First-principles data

Q: What does r2SCAN+rVV10 give for LaNiSi in I4_1md?
A: The density is 6.18 g/cm^3, the ΔE vs. competing phases is 28 meV per atom, the cohesive energy E_c is 5.39 eV/atom and the N(E_F) is 0.80 per eV per atom.